{"formula": "the Σ9 (221)[1-10] symmetric tilt grain boundary in fluorite NiSi2", "xc": "r2SCAN meta-GGA", "nearest-neighbour Ni–Ni spacing (minimum) [Å]": 3.22, "minimum Ni-Si distance [Å]": 2.21, "nearest-neighbour Si–Si spacing (minimum) [Å]": 2.32}
{"formula": "B31 NiSi", "xc": "rev-vdW-DF2", "shortest Ni-Ni interatomic distance [Å]": 2.667, "minimum Ni-Si distance [Å]": 2.278, "shortest Si-Si interatomic distance [Å]": 2.681}